Compound  Symmetry  System  Functional  Remark  Result
reactant complex of the gas-phase abstraction Ru(C2H5)Cp(CO)2 + OH → Ru(C2H4)Cp(CO)2 + H2O  -  doublet state  ωB97M-V//ωB97X-D3(BJ)  not checked against measurements  enthalpy at 298 K relative to the separated reactants -11.3 kJ/mol
amorphous indium zinc oxide with an atomic In:Zn ratio of 1:3  -  Zn atom (bonded to 4 O; 2.79 Å from the defect) at interstitial H (charge -1; as H on metal; nearest metals Zn at 1.7 Å, Zn at 1.7 Å, In at 2.6 Å, Zn at 2.8 Å and Zn at 3.0 Å)  HSE06 on r2SCAN geometries  such values missed their lab check; a learned potential made the glass; usually not the lowest form at this charge; includes a lasting rearrangement of the glass  quadrupole coupling C_Q of ⁶⁷Zn -16.2 MHz
SiO₂(101) surface (α-cristobalite) bearing 4.9 OH/nm² as single silanols  -  reaction O-TaCl4* + Si2H6 → O-TaHCl3* + SiH2(SiH3)Cl (ligand swap with a co-reactant; following O-H* + TaCl5 → O-TaCl4* + HCl; the grafted Ta is bonded to one O and one OH of the surface), A = 1.63 nm² per surface cell  transition-state theory on rev-vdW-DF2//r2SCAN+rVV10  not checked against measurements  log10 of the rate of crossing the barrier in s⁻¹ (from the gas at 1 Torr, per free site, 100 °C) -7.2; log10 of the rate of crossing the barrier in s⁻¹ (from the gas at 1 Torr, per free site, 200 °C) -5.3; log10 of the rate of crossing the barrier in s⁻¹ (from the gas at 1 Torr, per free site, 300 °C) -4.0; log10 of the rate of crossing the barrier in s⁻¹ (from the gas at 1 Torr, per free site, 400 °C) -3.1; log10 of the rate constant of crossing the barrier in s⁻¹ (from the adsorbed state, 100 °C) -2.2; log10 of the rate constant of crossing the barrier in s⁻¹ (from the adsorbed state, 200 °C) 0.7
an adatom of O on the S face on free-standing monolayer MoSSe (Janus 2H)  -  -  HSE06  -  most stable charge with Fermi level in mid gap 0.00 e; only stable charge 0.00 e
gas-phase reaction SiMe2(NMe2)2 → SiMe(NMe2)2 + Me  -  -  a collision-limit estimate on CCSD(T)//PBE0-D3(BJ)  not checked against measurements  log10 of an upper bound on the high-pressure rate constant in s⁻¹ (200 °C) -23.0; log10 of an upper bound on the high-pressure rate constant in s⁻¹ (300 °C) -15.7; log10 of an upper bound on the high-pressure rate constant in s⁻¹ (400 °C) -10.6
slab model of the orthorhombic Pca21 HfO₂ (111) surface (free-standing, 8 cation layers)  -  c-axis polarization, 45 Å² cell, 4 H₂O added to each surface, 1 H⁺ relocated from the positively poled to the negatively poled surface  r2SCAN+rVV10  not checked against measurements; some molecules are loosely bound and turn easily; sensitive to the arrangement of H; the k-mesh can miss a band edge  electron affinity (from the bulk band edge, polarization's positive face) 1.35 eV; electron affinity (from the bulk band edge, polarization's negative face) 0.16 eV
amorphous Al2O3 with 7.2 OH per nm²  -  surface Al atom (bonded to 5 O, and to S of the adsorbate; 2.0 Å below the adsorbate-free surface's top heavy atom) beside intact adsorbed EtSH, coverage 0.90 per nm²  PBEsol ΔSCF on r2SCAN+rVV10 geometries  its lab check passed, but had no case like this; one small patch, and a learned potential made the glass; the surface is metastable, as it has a lower form  core-level Al 2p3/2 binding-energy shift (relative to the substrate's own line) 0.60 eV
Si2N2O  Cmc21  C on N's site next to a vacancy of O, charge +1, atom: Si with 1 C at 1.67 Å and 2 N at 1.68 Å, 1.7 Å from the defect  HSE06 ΔSCF on r2SCAN geometries  such values missed their lab check; the frozen core may make Si's shifts 10 to 20% too large  core-level Si 2p binding-energy shift (relative to the perfect crystal) -0.39 eV
wurtzite AlN with Li on 4.17% of the cation sites and Ta on 4.17% of the cation sites  -  stress-free, one quasi-random Al44Li2Ta2N48 cell  r2SCAN+rVV10  -  effective coordination number of Al 3.9; mean bond length of Al 1.888 Å; effective coordination number of Li 3.9; mean bond length of Li 2.044 Å; effective coordination number of Ta 4.0; mean bond length of Ta 1.941 Å
N on O's site in a stack of monoclinic ZrO2(010) between TiN(001) electrodes with 5.5 more O per nm²  -  0.7 Å from the electrode's outer plane at interface 1, at a site bonded to 1 Ti + 2 Zr, 9.2×10¹³ per cm²  PBEsol  one site in one model; the defect moves or rebonds away from this site; includes another atom's leaving its site  number of Bader electrons that the electrode gains from the defect 0.13; Bader charge of the N atom -0.91 e
clean tungsten (110) surface  -  reaction Hf(NMe2)4 → Hf(NMe2)3* + NMe2* (Hf(NMe2)4 = tetrakis(dimethylamido)hafnium) at a full inhibitor layer of trimethoxy(propyl)silane (bound by Si(nPr)(OMe)3 → SiC5H13O2* + CH2O* + ½ H2; 2.0 per nm²), supercell area 1.48 nm², p_gas = 10 Pa  transition-state theory on optB88-vdW//r2SCAN+rVV10  not checked against measurements; the inhibitors move aside, over an unknown barrier; with estimated vibrations  log10 of the rate constant of the reaction from the adsorbed state in s⁻¹ (250 °C) -8.6
O vacancy with added N near the amorphous HfO₂/amorphous In₃GaZn₂O₈ interface  -  distance from interface 1 into the amorphous In₃GaZn₂O₈: 6.4 Å  HISS  one site in one model; a lower structure may be missing; includes a wider rearrangement of the stack; not checked against measurements  binding energy (positive if bound) relative to a free N atom (charge +2 before and after) 1.43 eV; binding energy (positive if bound) relative to a free N atom (Fermi level at the VBM of amorphous In3GaZn2O8) 3.00 eV; binding energy (positive if bound) relative to a free N atom (Fermi level at mid-gap of amorphous In3GaZn2O8) 1.43 eV
β-Si₃N₄(0001) with 6.0 NH₂/nm² and 6.0 NH/nm²  -  band of the scissor of NH2 bonded to two Si (one mode per cell) at the reacting site after the step N-MoF5* + NH3 → N-MoF4(NH2)* + HF (earlier: MoF6 binds at N-H and loses F as HF; one surface proton had also moved), in-plane cell area of 1.5 nm²  PBEsol  such values missed their lab check in r2SCAN+rVV10; the product may have lower forms  harmonic wavenumber 1516 cm-1
the gas-phase reaction SnCl2(NMe2)2 → SnCl2(NMe2) + NMe2  -  -  ωB97M-V//PBE0-D3(BJ)  not checked against measurements  bond dissociation enthalpy at 298 K 216.8 kJ/mol; Gibbs energy of reaction at 298 K and 1 bar 153 kJ/mol; Gibbs energy of reaction at 500 K and 1 bar 109 kJ/mol; Gibbs energy of reaction at 700 K and 1 bar 67 kJ/mol
gas-phase dissociation SiH(OMe)⁺ → SiH + OCH3⁺ (rearranged)  -  -  ωB97M-V//ωB97X-D3(BJ)  not checked against measurements  dissociation energy at 0 K 3.41 eV
amorphous TiO₂ with 4.1 OH per 100 Å² of surface  -  tricarbonyl(cycloheptatriene)molybdenum adsorbed, supercell area 1.46 nm², p_gas = 10 Pa  transition-state theory on optB88-vdW//r2SCAN+rVV10  not checked against measurements; one patch of a glass that a learned potential made  log10 of the equilibrium fractional coverage by the intact molecule, ignoring reactions (250 °C) -3.9
the reaction cod* + O* → cyclo[CH2CH2CHCHCH2CHCHCH]* + OH* on Cu(111)  -  cod: 1,5-cyclooctadiene  harmonic transition-state theory on optB88-vdW//rev-vdW-DF2  the same calculation in rev-vdW-DF2 missed its lab check on barriers  log10 of the forward rate constant in s⁻¹ (200 °C, per site at unit coverages) 6.8; log10 of the forward rate constant in s⁻¹ (300 °C, per site at unit coverages) 7.7; log10 of the forward rate constant in s⁻¹ (400 °C, per site at unit coverages) 8.4; log10 of the backward rate constant in s⁻¹ (300 °C, per site at unit coverages) 7.5
adsorbed In atom (In_ad) on free-standing monolayer 1T-HfS₂  -  -  dielectric-dependent range-separated hybrid r2SCAN  -  most stable charge with Fermi level in mid gap 1 e; highest stable charge 1 e; lowest stable charge 0.00 e
the gas-phase ion-pair formation e⁻ + RuF3 → RuF2⁺ + F⁻ + e⁻  -  -  ωB97M-V//ωB97X-D3(BJ)  not checked against measurements  thermochemical threshold energy at 0 K 10.15 eV
adsorbate-free (111) surface of CoSi₂ with Si/Co/Si as its top three atomic layers  -  C atom (in C2H5; bonded to 3 H and C) of reacted ZnEt2 (split into C2H5Zn (on Co and Si) and C2H5 (on Si)), coverage 0.91 × 10¹⁴ cm⁻²  r2SCAN ΔSCF on r2SCAN+rVV10 geometries  its lab check passed, but had no case like this; other products may be lower  core-level C 1s binding energy (from the Fermi level, calibrated to one measured line) 283.82 eV
short-circuited MoN(0001)/HfO₂(111)/MoN(0001) capacitor with a polar Pca2_1 film and Mo-terminated electrodes  -  monodomain ferroelectric 6 cation layers thick, NiAs-phase MoN strained to be commensurate with it, sharp interfaces, zero of polarization at cubic fluorite  r2SCAN+rVV10  not checked against measurements; the electrode is strained by up to 5.9%  out-of-plane polarization in the film's middle as a share of the bulk's 98 %
CH₂CH/Al₃Sc(111) with mixed Al/Sc termination  -  -  rev-vdW-DF2  -  shortest bond from adsorbate C to surface Al 2.00 Å; shortest bond from adsorbate C to surface Sc 2.25 Å; longest C-H bond length within the adsorbate 1.12 Å; C-C bond length within the adsorbate 1.55 Å
the product complex of the gas-phase reaction HN(CH3)2 + Si(O)(OSiH3)3 → CH3NHCH2 + Si(OH)(OSiH3)3  -  doublet; second reactant: a molecular model of a non-bridging oxygen, which is an Si-O radical; surface modeled: silica  ωB97X-D3(BJ)  -  C-H distance (bond that the reaction breaks) 2.02 Å; C-H Mayer bond order (bond that the reaction breaks) 0.20; O-H distance (bond that the reaction forms) 0.98 Å; O-H Mayer bond order (bond that the reaction forms) 0.85
an isolated pair of neutral Sc and Rb atoms  -  lowest electronic state found, head-on collision, by centre-of-mass energy  scalar-relativistic ωB97M-V  not checked against measurements  distance of closest approach (at 1000 eV) 0.555 Å; distance of closest approach (at 3000 eV) 0.3832 Å